Within DFT-PBEsol, a (010)-oriented slab of Sc2ZrNiAu2Al3 (about 12 Å thick ({10-10} on the underlying hexagonal axes)) is found to have a unit-cell parameter a of 3.495 Å, a lattice constant b of 7.110 Å, an avg. NN distance r_NN of 2.628 Å and an out-of-plane distance between the outermost atoms of 10.95 Å.
Within DFT (r2SCAN), Bi incorporated on the vanadium sublattice in Ta2VO6 in P4_2/mnm (1 in 4) (remark: not the ground state) is found to have a unit-cell parameter a of 4.818 Å, a c lattice constant of 9.286 Å, a ⟨d⟩ from the doped site to its 6 NNs of 2.284 Å and a volumetric strain based on volume per atom of 3.886 %.
Sc incorporated on the Hf sublattice (site 2 of 3) in Hf5Ru6Sn in Immm (5% Sc) was studied in DFT (r2SCAN), where its unit-cell parameter a equals 4.554 Å, its lattice constant b equals 6.450 Å, its c lattice constant equals 13.68 Å, its ⟨d⟩ from the doped site to its 8 NNs equals 2.814 Å and its volumetric strain based on volume per atom equals -0.165 %.
Ta incorporated on the W sublattice (site 1 of 2) in Mg3WO6 in R-3 (1 in 4) was studied in DFT (r2SCAN), where its unit-cell parameter a equals 8.632 Å, its c lattice constant equals 10.24 Å, its ⟨d⟩ from the doped site to its 6 NNs equals 1.976 Å and its volumetric strain based on volume per atom equals 1.119 %.